Computed values

With rev-vdW-DF2, we obtain for a single Ir_Si defect in the first atomic layer of Ti5Si3(0001) (Si/Ti termination) (remark: this method missed its lab check on pure metals; reference state: run without spin, though it may be magnetic) a segregation energy ΔE_seg referenced to a like site 5.1 Å beneath the surface (negative values favour this site) of -0.21 eV.